Simulation summary

Calculations on CrFe2Al(110) surface in P4/mmm (film thickness 7.8 Å) with r²SCAN (remark: doubtful) yield a net moment of 0.69 μB per atom.

With GGA-PBEsol, we obtain for UMn4P2(100) surface in P42/mnm (film thickness 3.5 Å) (remark: doubtful) a net moment of 0.72 μB per atom.

Calculations on Cs2IrClBr5(100) surface in I4mm (film thickness 3.7 Å) with DFT-LDA yield a net moment of 0.11 μB per atom.

With MGGAC, we obtain for AgCrTe2(11-20) surface in R-3m (film thickness 3.9 Å) a net moment of 0.75 μB per atom.